First-principles data

We ran HSE06 on interstitial Pt in α-quartz SiO2 (space group P3221) (net spin 1 μB at charge +1 and 0 μB at charge 0) (remark: such values missed their lab check) and found that its Franck–Condon relaxation energy in charge state +1 after a vertical transition from charge state 0 is 1.75 eV, its Huang-Rhys parameter for charge state +1, from the relaxed geometry of charge state 0 is 89, its accepting-mode phonon energy ħΩ for charge state +1, along the +1/0 configuration coordinate is 16 meV, its Franck–Condon relaxation energy in charge state 0 after a vertical transition from charge state +1 is 1.54 eV, its Huang-Rhys parameter for charge state 0, from the relaxed geometry of charge state +1 is 71 and its accepting-mode phonon energy ħΩ for charge state 0, along the +1/0 configuration coordinate is 18 meV.
When an O atom (bonded to 1 In and 2 Ga; 2.90 Å from the defect) at an O vacancy (charge 0; the missing O was bonded to 1 In, 2 Ga and 1 Zn; nearest metals Ga at 1.6 Å, In at 2.1 Å, Ga at 2.2 Å, Zn at 2.5 Å and Ga at 2.9 Å) in amorphous InGaZnO4 of low density (4.75 g/cm³) is calculated with LAK on r2SCAN geometries (remark: such values missed their lab check; a learned potential made the glass), the nuclear quadrupole coupling constant C_Q of ¹⁷O is 5.31 MHz.
We ran rev-vdW-DF2 on PhEt adsorbed on Mo(110) (PhEt: ethylbenzene) and found that its d_min(C–Mo), adsorbate C to surface Mo is 2.20 Å and its length of the longest C-C bond within the adsorbed species is 1.53 Å.
When a slab model of the orthorhombic Pca21 HfO2 (101) surface (free-standing, 12 cation layers) (P ∥ c, 1×2 cell, 1 O²⁻ moved (P− face → P+ face) per 73 Å²) is calculated with one-shot HSE06 on r2SCAN+rVV10 orbitals and geometries (remark: not checked against measurements; the k-mesh can miss a band edge), the electron affinity from the bulk CBM at the positive polar surface is 1.85 eV and the electron affinity χ of the negatively poled surface, referenced to the bulk conduction band minimum is 1.03 eV.
When the reaction Mo(Cp)* → Mo* + (Cp)* on Si-terminated tetragonal MoSi2(112) is calculated with harmonic transition-state theory on rev-vdW-DF2 (remark: this method missed its lab check on barriers; the surface itself rearranges; a much lower path may exist), the log10(k_rev/s⁻¹) at 300 °C, per site at unit coverages is 8.8.
When the gas-phase electron-impact dissociative ionization e + CH2SH → HSCH⁺ + H + 2e (parent molecule: sulfanylmethyl radical) is calculated with ωB97M-V//ωB97X-D3(BJ) (remark: not checked against measurements), the thermochemical onset at 0 K is 12.37 eV.
We ran optB88-vdW//rev-vdW-DF2 on the reaction CCH2CH2CH(O)CHC* + O* → CCH2CHCH(O)CHC* + OH* on the Ru(0001) surface (remark: the same calculation in rev-vdW-DF2 missed its lab check) and found that its ETS − EIS, with the reactants adsorbed separately as the initial state is 2.31 eV.
We ran PBEsol on HSE06 geometries on Al-site C (C_Al) in α-Al2O3 (space group R-3c, No. 167) (defect charge 0, electron spin 1/2, point symmetry ~C3) and found that its total spin population on the Al atoms is 0.05 electrons, its total spin population on the C atoms is 0.67 electrons and its total spin population on the O atoms is 0.28 electrons.
We ran transition-state theory on optB88-vdW//r2SCAN+rVV10 on the reaction Mo(CO)6 → Mo(CO)5* + CO on Si(100)-(2×1), with one H on each dimer atom (1.18 nm² cell, gas at 10 Pa) (remark: r2SCAN+rVV10 missed its lab check on sticking probabilities) and found that its lg(r_net / s⁻¹) per site, competing pathways excluded, T = 150 °C is -9.9, its lg(r_net / s⁻¹) per site, competing pathways excluded, T = 250 °C is -7.9, its lg(r_net / s⁻¹) per site, competing pathways excluded, T = 350 °C is -6.5 and its lg(r_net / s⁻¹) per site, competing pathways excluded, T = 450 °C is -5.4.
We ran optB86b-vdW on r2SCAN geometries on vacancy-assisted Au migration in Al3Sc (space group Pm-3m, No. 221) (substitutional on the Al site, paired with V_Al) (remark: the same calculation in r2SCAN missed its lab check) and found that its extrinsic diffusion activation energy (fixed vacancy concentration) is 1.15 eV.